reaction IrI4(g) + e⁻ → IrI3⁺(g) + I⁻(g) + e⁻ | ωB97M-V//ωB97X-D3(BJ) (remark: not checked against measurements; a ground state's spin is unsure) | E_th (thermochemical, 0 K) 7.14 eV